First-principles data

compound, symmetry, functional, energy relative to the P21 phase [meV/atom]
HfZrO4, P21/c, DFT-PBEsol, 64.78
alpha-quartz silica, -, DFT-PBE, 7.25